Calculated properties

formula; symmetry; theory; net magnetic moment [μB per atom]
zirconium indium boride Zr3InB; Pm-3m, no. 221; r2SCAN; 0.00
lithium technetium rhodium silicide Li4TcRhSi2; R3m, no. 160; r2SCAN; 0.00
Sc2(SeO3)3·3H2O; R3c; r2SCAN; 0.00
RbAuBr2Cl; C2/m; r2SCAN+rVV10; 0.00
rubidium ruthenium phosphide RbRu2P2; I4/mmm, no. 139; r2SCAN; 0.00
Ti2AsSe; P-6m2, no. 187; PBEsol; 0.00
yttrium magnesium nitride Y3MgN; Pm-3m, no. 221; r2SCAN; 0.00
LiGeSiAs3; Cc, no. 9; r2SCAN+rVV10; 0.00
calcium pyroniobate; Cc, no. 9; HSE06; 0.00
BaSn(BO3)2; R-3; PBEsol; 0.00
Rb2CaHf3O8; R-3m; r2SCAN; 0.00
Bi3TeCl7; P3m1, no. 156; HSE06+D3; 0.00
SnGeS2; R3m, no. 160; r2SCAN; 0.00
YNi2P2; I4/mmm; r2SCAN; 0.00
rubidium tetrachlorogallate; Pnma, no. 62; r2SCAN+rVV10; 0.00
Hg3GeS2F6; P-3m1, no. 164; r2SCAN+D4; 0.00